1. IrBiO$_4$, slab cut parallel to the (001) plane, approximately 7 Å thick, indexed in the ordered unit cell, with Sb on the outermost Bi sites: r2SCAN (remark: doubtful) net magnetic moment μ 0.01 μ_B/atom